First-principles data

[r2SCAN with HSE06 band edges] low cordierite Mg2Al4Si5O18, magnesium monovacancy (remark: further charges may be stable): zero phonon line (electron capture at charge -1) = 3.65 eV, relaxation energy (electron capture at charge -1) = 1.46 eV, mean phonon energy (electron capture at charge -1) = 86 meV, lower bound on the Huang Rhys factor (electron capture at charge -1) = 17.0, classical barrier to nonradiative capture (electron capture at charge -1) = 0.81 eV, emission peak if radiative (electron capture at charge -1) = 2.18 eV
[r2SCAN+rVV10] tetrafluorophosphorane in P2_1/c, F/H site exchange, charge: 0: energy to exchange two nearby atoms = 0.23 eV
[DFT-HSE06] In0.244Al0.756Sb in F-43m, random alloy: calculated band gap = 1.69 eV
[DFT-r2SCAN] diamond cubic silicon, defect pair of selenium on a lattice site and zinc on a lattice site: binding energy (positive if they attract) (Se_Si(+2) + Zn_Si(-1) → Se_Si–Zn_Si(+1)) = 1.89 eV, binding energy (positive if they attract) (Se_Si(+1) + Zn_Si(-1) → Se_Si–Zn_Si(0)) = 2.18 eV
[r2SCAN+rVV10 with HSE06 band edges] digallium pentatelluride in Cmc2_1, tellurium monovacancy, Wyckoff site 4a, (x, y, z) = (0, 0.14, 0.57), atomic chemical potentials minimizing the defect formation energy (remark: further charges may be stable): formation energy with Fermi level at valence band top (charge +2) = 1.17 eV, formation energy with Fermi level at valence band top (charge 0) = 1.14 eV, formation energy with Fermi level at valence band top (charge -1) = 2.26 eV, formation energy with Fermi level at valence band top (charge -2) = 3.20 eV
[DFT-r2SCAN] FeSi-type AuBe, (111) face, terminated by 3 Be over 3 Au: work function = 4.54 eV
[DFT-r2SCAN] SrNiSn3 in I4mm, (101) surface, ending in Sn over Ni and, on the other side, ending in Sr over Sn and Sn: mean surface energy = 0.78 J/m², mean tensile surface stress averaged over directions = 1.1 N/m
[r2SCAN with HSE06 band edges] Zn2Si2SbAs3 in C2, Fe on Zn's site, in the growth that favours it most: formation energy with Fermi level in mid gap = 1.71 eV
[r2SCAN+U] Zn4CoO5 in P3m1, (10-10) surface, ending in Zn3Co2O5 over Zn5O5, from the bulk band edges: ionization potential = 5.69 eV
[r2SCAN+rVV10] Eu3InO in Pm-3m, dilute limit of Te doping (remark: it replaces In; with a chemical potential of -1.59 eV for the replaced atom): heat of solution from its element = -4.06 eV
[DFT-r2SCAN] Ba2LaNb0.75Bi0.25O6 in C2/m, substitutionally disordered alloy: volume = 16.4 Å³ per atom
[DFT-HSE06] LuCuO2 in R-3m, (01-15) face, terminated by half a plane of LuO2 over Cu, from the bulk band edges: electron affinity = 2.12 eV